PBEsol + Landauer transport predicts that Cl substituting for Co at the Σ3 (112)[1-10] symmetric tilt grain boundary in fluorite CoSi2 (0.96 solute atoms per nm²) (remark: the same calculation in r2SCAN missed its lab check on pure metals' clean boundaries; may not be converged) has a specific resistance added to the clean boundary's of 0.34 fΩ m², a specific resistance of 1.94 fΩ m², a mean electron reflection probability of 61.4 % and a Landauer conductance per area of 0.3157 ×10¹⁵ S/m².

r2SCAN+rVV10 gives polar orthorhombic (Pca21) Hf0.5Zr0.5O2 with Al on 6.25% of the cation sites and compensating vacancies on 1.56% of the O sites ((001) film at -2% biaxial strain, one quasi-random Hf15Zr15Al2O63 cell, single domain, axis 1 the long one and 3 along the polarization as counted from fluorite) (remark: not checked against measurements) a piezoelectric constant d33,f of a clamped film (along its normal) of -1.54 pm/V.

TASK predicts that an O vacancy with added NH near the a-SiO2/a-InGaZnO4 interface (6.4 Å into the amorphous InGaZnO4 from interface 1) (remark: one site in one model; a metastable level in HSE06; the glass itself may hold the carrier; the passivant doesn't stay bonded at the defect; includes a wider rearrangement of the stack; an unsure charge correction; the same calculation in HSE06 missed its lab check) has a transition level above valence band of amorphous InGaZnO4 (+3/+2) of 1.63 eV.

HSE06+rVV10 on r2SCAN+rVV10 geometries predicts that one W atom on free-standing pristine monolayer h-BN, at 2% biaxial tension (remark: not checked against measurements; the top is a crossing of two electronic states; assumes that the spin changes freely) has a barrier to pass through the sheet from where it lands of 4.33 eV.

r2SCAN with a full core hole gives an O atom (neighbours Ga at 1.83 Å (which has 4 O), Zn at 1.92 Å (4 O), Zn at 1.93 Å (4 O)) in InGaZnO4 quenched into the amorphous state at 3 K ps⁻¹ (defect-free, quenched sample 1, 1 eV broadening, energy scale calibrated to ZnO's measured peak) (remark: such values missed their lab check; a learned potential made the glass) an onset of the O K-edge absorption (where the cross-section reaches 0.25 Mb) of 532.58 eV, a centroid of the O K-edge absorption (over 528 to 548 eV) of 538.53 eV, a peak energy of the O K-edge absorption (1st of 2 peaks) of 535.0 eV and a peak energy of the O K-edge absorption (2nd of 2 peaks) of 546.7 eV.

HSE06 on r2SCAN+rVV10 geometries gives sphalerite-structure Ga0.75Sc0.25N:B (2.08 at.% of cations) (stress-free, one quasi-random Ga35Sc12BN48 cell) (remark: not checked against measurements) a highest filled level relative to the wurtzite phase's (aligned at the anions) of -0.14 eV and a lowest empty level relative to the wurtzite phase's (aligned at the anions) of -0.16 eV.

LC-ωPBE predicts that a trivalent silicon defect bonded to three oxygen atoms near the SiO2/Si(001) interface in model 2 (2.6 Å into the amorphous SiO2 from interface 1, total charge 0, reaction: Si• + NH3 → Si-NH2 + H) (remark: one path at one site in one model; the released atom ends up bonded, not free; an end point may not be fully relaxed; not checked against measurements) has an energy of the initial state relative to the neutral dangling bond alone and NH3 in the gas of 0.53 eV.

HSE06 on r2SCAN geometries gives a Zn atom (neighbours O at 1.93, 1.94, 2.00 and 2.04 Å; nearest metal Zn at 2.99 Å; 4.14 Å from the defect) at an O vacancy holding two H (charge +1; as two H on metals; the missing O was bonded to 4 Zn; nearest metals Zn at 1.7 Å, Zn at 2.0 Å, Zn at 2.5 Å, Zn at 3.2 Å and Zn at 3.5 Å) in a-InZnO (In:Zn = 1:3) (remark: a learned potential made the glass; the structure isn't a minimum in HSE06; this form is never the stable one in HSE06) a net s spin on the atom (in its PAW sphere) of -0.003 electrons, a net p spin on the atom (in its PAW sphere) of 0.001 electrons and a net d spin on the atom (in its PAW sphere) of 0.012 electrons.

r2SCAN+rVV10 gives one Cl2 molecule in reduced-density amorphous SiO2 (at one cell's lowest site, centred 3.24 Å from the nearest atom of the undisturbed glass, closest contact Cl to O 3.18 Å, at rest) (remark: the glass is a bond-switching model) a harmonic wavenumber of the guest with the glass held still (highest mode) of 550 cm-1, a harmonic wavenumber of the guest with the glass held still (2nd highest mode) of 90 cm-1, a harmonic wavenumber of the guest with the glass held still (3rd highest mode) of 60 cm-1, a harmonic wavenumber of the guest with the glass held still (4th highest mode) of 50 cm-1, a harmonic wavenumber of the guest with the glass held still (5th highest mode) of 40 cm-1 and a harmonic wavenumber of the guest with the glass held still (6th highest mode) of 30 cm-1.

DFT (r2SCAN) predicts that a Zn atom (bonded to 3 O; 3.29 Å from the defect) at an O vacancy holding two H (charge +2; as one H on metal and a hydroxyl; the missing O was bonded to 2 In and 2 Zn; nearest metals Zn at 2.0 Å, In at 2.1 Å, In at 2.6 Å, Zn at 3.0 Å and Zn at 3.0 Å) in a-InZnO (In:Zn = 1:2) (remark: not checked against measurements; a learned potential made the glass; without the cell's charged background, about 0.2 eV higher per unit of positive charge; with the core hole its sign may differ) has an initial-state Zn 1s binding-energy shift (relative to its element's mean in the defect-free film) of 0.71 eV and an initial-state Zn 1s binding-energy shift (relative to the same atom without the defect) of -0.05 eV.

hybrid DFT (HSE06) predicts that Mg on a lattice site in diamond cubic Si (space group No. 227) (in its lowest form at each charge) has a relaxation volume (charge -2, Fermi level at the valence band top) of 10.7 Å³, a relaxation volume (charge -2, Fermi level at the conduction band bottom) of 16.4 Å³, a slope of the formation energy with tensile biaxial strain in the (001) plane (charge -2, Fermi level at the valence band top) of -83 meV/% and a slope of the formation energy with tensile strain under uniaxial stress along [110] (charge -2, Fermi level at the valence band top) of -39 meV/%.

r2SCAN+rVV10 predicts that a neutral N atom on C's site in H-covered diamond(001)-2×1 (1.01 nm² cell) (remark: a carrier lies partly on the slab's underside; its electronic state is in doubt) has a mean length of the N atom's bonds to the host (in the top atomic layer) of 1.56 Å and a mean length of the N atom's bonds to the host (in the fourth atomic layer (under a dimer row)) of 1.53 Å.

LAK with a full core hole on r2SCAN geometries gives an O atom (neighbours Ga at 1.80 Å (which has 4 O), In at 2.11 Å (5 O), In at 2.17 Å (5 O); 1.6 Å from the defect) at an O vacancy (charge +2; the missing O was bonded to 2 In, 1 Ga and 1 Zn; nearest metals Zn at 2.0 Å, Ga at 2.4 Å, In at 2.4 Å, In at 2.4 Å and Zn at 3.2 Å) in amorphous In-Ga-Zn oxide (In:Ga:Zn = 2:1:2) (remark: such values missed their lab check; a learned potential made the glass; includes a lasting rearrangement of the glass) a shift of the onset of the O K-edge absorption (relative to the same atom without the defect) of 0.12 eV and a shift of the centroid of the O K-edge absorption (relative to the same atom without the defect) of -0.01 eV.

DFT (r2SCAN) gives an ordered alloy with scandium at a site fraction x = 1/8 on the aluminum sublattice of AlN (space group No. 186) (wurtzite structure, neutral Al7ScN8 cell of symmetry P3m1, in shear on (10-10) along [-12-10], other stresses relaxed) a true shear stress (at 1.4% shear strain) of 1.53 GPa, a true shear stress (at 3.5% shear strain) of 3.79 GPa, a true shear stress (at 7% shear strain) of 7.24 GPa, a true shear stress (at 10.5% shear strain) of 10.1 GPa, a true shear stress (at 14% shear strain) of 12.2 GPa and a true shear stress (at 17.5% shear strain) of 13.5 GPa.

CCSD(T)//PBE0-D3(BJ) gives the gas-phase reaction TeHPh → Te + C6H6 (remark: not checked against measurements; the products need a change of spin) an activation enthalpy at 298 K (one step) of 131.5 kJ/mol.

ωB97M-V/C-PCM//B3LYP-D4 predicts that aqueous Ge–Ge bond scission in the Ge model cluster GeH2(OH)–GeH3 by HF (3 further explicit waters, etchant at 1 mol/L, associative path) (remark: this method missed its lab check) has a Gibbs energy of the reactant complex relative to the separated reactants (25 °C) of 19.4 kJ/mol, a Gibbs energy of the first transition state relative to the separated reactants (Ge-F forms and 4 H transfers, 25 °C) of 72.9 kJ/mol, a Gibbs energy of the first intermediate relative to the separated reactants (adduct, 25 °C) of 5.0 kJ/mol, a Gibbs energy of the second intermediate relative to the separated reactants (with the bond broken and a new group on the center, 25 °C) of 162.3 kJ/mol and a Gibbs energy of the product complex relative to the separated reactants (25 °C) of 5.1 kJ/mol.

transition-state theory on rev-vdW-DF2//r2SCAN+rVV10 predicts that the reaction MoO2Cl2 → MoO2Cl* + Cl* at a full inhibitor layer of hexanethiol (bound by HexSH → C6H13* + S* + ½ H2; 2.6 per nm²), less one molecule per cell, on bare Mo(110) (1.54 nm² cell, gas at 10 Pa) (remark: not checked against measurements; an upper limit; with estimated vibrations) has a log10 of the reaction probability per collision (400 °C) of 0.0.

PBE0-D3(BJ)//ωB97X-D3(BJ) predicts that the gas-phase dissociative electron attachment e⁻ + ZrF4(SMe2) → ZrF3(SMe2)⁻ + F (remark: not checked against measurements; a ground state's spin is unsure) has a thermochemical threshold energy at 0 K of 6.22 eV.

r2SCAN with a full core hole gives an O atom (of a hydroxyl; neighbours Zn at 2.04 Å (which has 5 O), Zn at 2.05 Å (4 O), In at 2.14 Å (5 O); H at 0.991 Å; 0.99 Å from the defect) at interstitial H (charge +1; as a hydroxyl; nearest metals In at 2.5 Å, Zn at 2.5 Å, Zn at 2.5 Å, Zn at 2.7 Å and In at 2.8 Å) in amorphous 1:1:4 indium-gallium-zinc oxide (1 eV broadening, energy scale calibrated to ZnO's measured peak) (remark: not checked against measurements; a learned potential made the glass; includes a lasting rearrangement of the glass) a peak cross-section of the O K-edge absorption (1st of 2 peaks) of 1.26 Mb and a peak cross-section of the O K-edge absorption (2nd of 2 peaks) of 1.33 Mb.

DFT (r2SCAN) gives the Σ5 (430)/(100)[001] asymmetric tilt grain boundary in diamond-cubic Ge (remark: not checked against measurements) a work of separation of 2.02 J/m².

r2SCAN+rVV10 gives (Li, Ti)-codoped w-GaN with Li on 4.17% and Ti on 8.33% of cation sites (stress-free, one quasi-random Ga42Ti4Li2N48 cell, single domain) (remark: not checked against measurements) an elastic constant C11 of 330 GPa, an elastic constant C12 of 131 GPa, an elastic constant C13 of 103 GPa, an elastic constant C33 of 355 GPa and an elastic constant C44 of 88 GPa.

hybrid DFT (HSE06) gives an N vacancy near the pseudomorphic Al0.25Ga0.75N/GaN(0001) interface (1.6 Å into the Al0.25Ga0.75N from interface 2, the N face, (000-1), of GaN against Al0.25Ga0.75N, at a site bonded to 1 Al + 3 Ga) (remark: one site in one model) a net spin moment (charge state 0) of 1 μB, a shortest distance across the vacancy, Ga-Ga (charge state 0) of 2.93 Å and a largest Hirshfeld spin of one atom, on Ga (charge state 0) of 0.20 μB.

RPBE on rescaled rev-vdW-DF2 geometries predicts that Ge-substituted tetragonal MoSi2(110) (one Mo site, 4.6 Å below the Mo/Si-terminated surface) (remark: the same calculation in rev-vdW-DF2 missed its lab check on pure metals) has a substitution energy (Ge taken from solid Ge, Mo returned to solid Mo) of 4.90 eV.

ωB97M-V//ωB97X-D3(BJ) gives the gas-phase dissociation c-C2H4O⁺ → C2H3O⁺ (SMILES [CH]1CO1) + H (parent molecule: ethylene oxide) (remark: not checked against measurements) a dissociation energy at 0 K of 1.49 eV.

r2SCAN on r2SCAN+rVV10 geometries gives a C atom (bonded to H, 2 C and Hf; one of 5 alike) of intact adsorbed HfCp(NMe2)3 on adsorbate-free Ir (111) facet (coverage 0.98 per nm²) (remark: the hole is probably overscreened in this small cell; a charge-transfer final state, so the main line may lie higher) a Bader charge of C (with the core hole, counting its charge) of -1.29 e and an adsorbate's gain of Bader electrons with the core hole (which overstates the charge transfer) of 0.76.

HSE06-D3(BJ)//r2SCAN+rVV10 predicts that the reaction Sn* + 4 F* + NH3(g) → Sn vacancy + SnF4(NH3)(g) at a top Sn atom (originally bonded to 6 F) on SnF4(001) (1.65 nm² cell) (remark: not checked against measurements) has an overall reaction energy per atom removed of 2.77 eV.

HSE06 at r2SCAN's lattice predicts that H at an interstitial site adjacent to a P-on-Si substitution in 4H-SiC (4H polytype, charge 0, Cs symmetry) has a bond length H-P (at the defect) of 1.593 Å.

RPBE ΔSCF on r2SCAN+rVV10 geometries gives a C atom (bonded to N and 2 C; 3.2 Å above the adsorbate-free surface's top heavy atom) of intact adsorbed benzotriazole on clean (110)-oriented NiAl surface (coverage 1.08 per nm²) (remark: its lab check passed, but had no case like this) a core-level C 1s binding energy (from the Fermi level, calibrated to one measured line) of 285.88 eV.

harmonic transition-state theory on r2SCAN+rVV10//rev-vdW-DF2 gives the reaction Rh(acac)3* → Rh(CH3C(O)CHC(CH2)O)(acac)2* + H* on Rh(111) precovered with 5.7 CO per nm² (1.57 nm² cell, acac: acetylacetonate) (remark: the same calculation in rev-vdW-DF2 missed its lab check on clean surfaces' barriers; any barrier to entering the layer is left out; the slab's lower magnetic state isn't used; may be too fast, as any rise to the separated fragments isn't counted) a log10 of the reaction probability per collision from the gas (300 °C, if the layer doesn't block it) of 0.0.

r2SCAN+rVV10 predicts that the reaction MoCl5 → MoCl4* + Cl* at a full inhibitor layer of ethanol (bound by EtOH → C2H5O* + ½ H2; 6.7 per nm²) on clean TiN (100) facet (1.78 nm² cell) (remark: not checked against measurements; an unconfirmed saddle; the adsorbed precursor is ionized, so this holds only at about one per cell) has an activation barrier (from the adsorbed state) of 0.66 eV.

LAK ΔSCF on r2SCAN geometries predicts that an In atom (with a share of the trapped electrons; neighbours O at 2.18, 2.22, 2.28 and 2.28 Å; nearest metal Zn at 2.94 Å; 2.71 Å from the defect) at interstitial H (charge -1; as a hydroxyl; nearest metals Zn at 2.4 Å, Zn at 2.4 Å, Zn at 2.6 Å, Zn at 2.7 Å and In at 2.7 Å) in amorphous 1:3:6 indium-gallium-zinc oxide (remark: not checked against measurements; a learned potential made the glass; it may ionize in a larger cell; metals trap two of the electrons, and in HSE06 such forms are almost never as stable as charge +1; without the cell's charged background, about 0.2 eV higher per unit of positive charge) has a core-level In 3d binding-energy shift (relative to its element's mean in the defect-free film) of -0.76 eV.

r2SCAN+rVV10 gives Si in place of Hf at the 180° domain wall on (010) in polar orthorhombic (Pca21) HfO2 (with the tetragonal pattern reversed and the polar layers in register, which is locally Pbca, at +1% biaxial strain across the polar axis, charge 0, defect at (0, 0, 0) of the non-polar parent's cell, one defect per 53 Å² of wall, wall moving with oxygen crossing the cation plane) (remark: not checked against measurements) a barrier for the same area of wall without the defect of 0.860 eV.